Y2Fe3CoGe4 (C222, No. 21) / vdW-DF2 / DOS within ~0.2 eV of EF: 0.788 states/eV per atom / largest local magnetic moment (spin contribution): 0.001 Bohr magnetons
ordered Ti0.8Zr0.2Fe (P4/mmm, No. 123) / PBEsol / D_calc: 7.163 g/cm³ / average nearest-neighbor distance ⟨dNN⟩: 2.547 angstrom / lattice parameter a: 2.958 angstrom / unit cell dimension c: 14.88 angstrom / mean distance between the titanium site and the 8 closest atoms: 2.542 angstrom
ZrMnIr (Imma), -0.75% biaxial strain in the (001) plane / PBEsol / cell volume per atom: 15.3 Å3/atom
ZnTlGaSe2Te2 (C2, No. 5) / PBEsol / D_calc: 6.180 g/cm³ / average nearest-neighbor distance ⟨dNN⟩: 2.531 angstrom / lattice parameter a: 8.265 angstrom / lattice parameter b: 11.31 angstrom / unit cell dimension c: 5.982 angstrom / lattice angle β of the conventional cell: 133.7 degrees
VReSe4 (Cm), at 2 GPa / rVV10 / DOS within ~0.2 eV of EF: 0.392 states/eV per atom
S (Pnnm, No. 58), at a pressure of 3 GPa / rev-vdW-DF2 / mh* (harmonic average over directions): 1.063 m_e
K2PdMg2Cl8 (C2/m, No. 12) / PBEsol / ΔEf: -1.60 eV/atom
Hf2Zr2Se7Te (Pm, No. 6) / r²SCAN+rVV10 (remark: doubtful: it includes the strain energy of another functional's geometry) / ΔEf: -1.49 eV/atom